Computed values

Calculations on a nanosheet of SbGaSe$_2$Te (#160) (number of layers: 1) with PBE+D3(BJ) yield a mean distance to the nearest neighbour of 2.763 Å, a height between the outermost atoms of 6.627 Å and a lattice constant a of 3.926 Å.
With PBE+D3(BJ), we obtain for a sheet of SnCuO2 (P4mm) (4 layers) a mean distance to the nearest neighbour of 2.030 Å, a height between the outermost atoms of 14.07 Å and a mean spacing of the layers of 4.181 Å.
With DFT-PBEsol, we obtain for the (010) facet of Al$_2$In$_3$As$_4$Sb (#8) (4.3 Å thick film) a mean distance to the nearest neighbour of 2.510 Å, a distance between the film's outermost nuclei of 3.013 Å and a shortest distance between two atoms of 2.407 Å.
With DFT-PBEsol, we obtain for the (010) facet of NbTiZrN$_3$ (#44) (6.6 Å thick film) a mean distance to the nearest neighbour of 2.106 Å, a distance between the film's outermost nuclei of 4.591 Å and a shortest distance between two atoms of 2.002 Å.
With DFT-PBE, we obtain for the (100) facet of AgAu$_5$ (#12) (7.2 Å thick film) a mean distance to the nearest neighbour of 2.915 Å, a distance between the film's outermost nuclei of 4.793 Å and a shortest distance between two atoms of 2.913 Å.
With DFT-r2SCAN, we obtain for the (110) facet of β1-ZnNi (9.4 Å thick film) a mean distance to the nearest neighbour of 2.455 Å, a distance between the film's outermost nuclei of 7.791 Å and a shortest distance between two atoms of 2.411 Å.
With DFT-PBEsol, we obtain for the (10-10) facet of AgCl (#186) (14.5 Å thick film) a mean distance to the nearest neighbour of 2.498 Å, a distance between the film's outermost nuclei of 11.82 Å and a shortest distance between two atoms of 2.453 Å.
Calculations on the (0001) facet of AlRh$_3$ (#194) (6.5 Å thick film) with DFT-r2SCAN yield a mean distance to the nearest neighbour of 2.622 Å, a distance between the film's outermost nuclei of 4.252 Å and a shortest distance between two atoms of 2.616 Å.
With DFT-r2SCAN, we obtain for the (10-10) facet of wurtzite CdS (#186) (10.7 Å thick film) a mean distance to the nearest neighbour of 2.490 Å, a distance between the film's outermost nuclei of 8.853 Å and a shortest distance between two atoms of 2.421 Å.
With DFT-PBEsol, we obtain for the (111) facet of Cu3Au-type PtCu$_3$ (6.4 Å thick film) a mean distance to the nearest neighbour of 2.555 Å, a distance between the film's outermost nuclei of 4.209 Å and a shortest distance between two atoms of 2.543 Å.
With DFT-PBE, we obtain for the (11-20) facet of Sn$_2$Si$_3$C$_4$Ge (#156) (6.9 Å thick film) a mean distance to the nearest neighbour of 1.985 Å, a distance between the film's outermost nuclei of 6.765 Å and a shortest distance between two atoms of 1.778 Å.
With DFT-PBE, we obtain for the (110) facet of CuAuPtCo (#25) (8.9 Å thick film) (remark: doubtful: the cells may differ in a second way, such as a distortion that only some of them made, so their differences needn't come from the stated change) a mean distance to the nearest neighbour of 2.567 Å and a shortest distance between two atoms of 2.415 Å.
Calculations on a sheet of CdGeSe2 (R3m) (2 layers) with rev-vdW-DF2 yield a mean distance to the nearest neighbour of 2.605 Å, a height between the outermost atoms of 12.73 Å and a mean spacing of the layers of 7.811 Å.
Calculations on the (11-20) facet of Al$_2$GaAsSb$_2$ (#156) (6.4 Å thick film) with DFT-PBE yield a mean distance to the nearest neighbour of 2.578 Å, a distance between the film's outermost nuclei of 4.977 Å and a shortest distance between two atoms of 2.450 Å.
With DFT-PBE, we obtain for the (11-20) facet of Mg$_3$HgS$_3$Se (#156) (4.1 Å thick film) a mean distance to the nearest neighbour of 2.480 Å, a distance between the film's outermost nuclei of 2.248 Å and a shortest distance between two atoms of 2.348 Å.
With rev-vdW-DF2, we obtain for a nanosheet of ordered GeSe$_{0.5}$Te$_{0.5}$ (#11) (number of layers: 1) a mean distance to the nearest neighbour of 2.654 Å, a height between the outermost atoms of 8.777 Å, a lattice constant a of 4.081 Å and a lattice constant b of 4.297 Å.
With DFT-r2SCAN, we obtain for the (100) facet of TaAlO$_4$ (#12) (5.8 Å thick film) a mean distance to the nearest neighbour of 1.836 Å, a distance between the film's outermost nuclei of 4.063 Å and a shortest distance between two atoms of 1.784 Å.
With DFT-PBEsol, we obtain for the (100) surface of W3Mo2 (C2/m) (10.6 Å film) a mean distance to the nearest neighbour of 2.654 Å, a distance between the film's outermost nuclei of 9.493 Å and a shortest distance between two atoms of 2.590 Å.
With DFT-PBE, we obtain for the (110) facet of PdPtFe$_2$ (#123) (3.8 Å thick film) a mean distance to the nearest neighbour of 2.565 Å, a distance between the film's outermost nuclei of 1.929 Å and a shortest distance between two atoms of 2.534 Å.
With DFT-PBE, we obtain for the (001) facet of ZnP$_2$O$_6$ (#15) (9.5 Å thick film) a mean distance to the nearest neighbour of 1.586 Å, a distance between the film's outermost nuclei of 9.759 Å and a shortest distance between two atoms of 1.480 Å.
With DFT-PBEsol, we obtain for the (010) facet of Mo$_2$C (#60) (9.0 Å thick film) a mean distance to the nearest neighbour of 2.067 Å, a distance between the film's outermost nuclei of 7.601 Å and a shortest distance between two atoms of 2.021 Å.
Calculations on the (010) facet of MnLi$_2$O$_2$F (#9) (8.7 Å thick film) with DFT-PBEsol yield a mean distance to the nearest neighbour of 1.884 Å, a distance between the film's outermost nuclei of 7.214 Å and a shortest distance between two atoms of 1.737 Å.
With DFT-PBEsol, we obtain for the (010) surface of Pb2ZrTiO6 (Amm2) (8.0 Å film) a mean distance to the nearest neighbour of 2.013 Å, a distance between the film's outermost nuclei of 7.714 Å and a shortest distance between two atoms of 1.779 Å.
With DFT-PBEsol, we obtain for the (11-20) facet of Pb$_3$C$_2$Ge (#156) (5.9 Å thick film) a mean distance to the nearest neighbour of 2.178 Å, a distance between the film's outermost nuclei of 5.318 Å and a shortest distance between two atoms of 1.291 Å.